Computed values

When Fe5Ni3 [Fmmm] is calculated with r2SCAN meta-GGA, the states at the Fermi level is 0.64 per eV per atom.

When GaCo2Ca [P6_3/mmc] is calculated with r2SCAN meta-GGA, the states at the Fermi level is 0.36 per eV per atom.

When PdPtSb4 [P21/c] is calculated with r2SCAN meta-GGA, the states at the Fermi level is 0.20 per eV per atom.

When Al3PtPd2Zr3 [P-62m] is calculated with r2SCAN meta-GGA, the states at the Fermi level is 0.30 per eV per atom.

When Au6TiMg [C2/m] is calculated with r2SCAN meta-GGA, the states at the Fermi level is 0.40 per eV per atom.

We ran r2SCAN meta-GGA on Cu2MgO4 [Imma] and found that its states at the Fermi level is 0.33 per eV per atom.

We ran r2SCAN meta-GGA on Sc2CrIr5B2 [P4/mbm] and found that its states at the Fermi level is 0.18 per eV per atom.

We ran r2SCAN meta-GGA on Ir6YGe3Si [P-6m2] and found that its states at the Fermi level is 0.32 per eV per atom.

We ran r2SCAN meta-GGA on AuPd3Sb6Te2 [R-3] and found that its states at the Fermi level is 0.46 per eV per atom.

We ran r2SCAN meta-GGA on SnMn3Zr2 [P6_3/mmc] and found that its states at the Fermi level is 0.52 per eV per atom.

We ran r2SCAN meta-GGA on AuRh2Ti [P4/mmm] and found that its states at the Fermi level is 0.64 per eV per atom.

We ran r²SCAN+rVV10 on La6Ga2NF [Fm-3m] and found that its states at the Fermi level is 0.58 per eV per atom.

We ran r2SCAN meta-GGA on Zn3Pt2Rh [P4/mmm] and found that its states at the Fermi level is 0.20 per eV per atom.

When AlAu11Ca [C2/m] is calculated with r2SCAN meta-GGA, the states at the Fermi level is 0.27 per eV per atom.

When Zn5Au2Ti4 [P2/m] is calculated with r2SCAN meta-GGA, the states at the Fermi level is 0.58 per eV per atom.

When Y4ScCu5 [P4/mmm] is calculated with r2SCAN meta-GGA, the states at the Fermi level is 0.55 per eV per atom.